According to LAK, ordered MgSi$_{0.75}$Ge$_{0.25}$N$_{2}$ (P1) has a mean electron mass of 0.35 electron masses.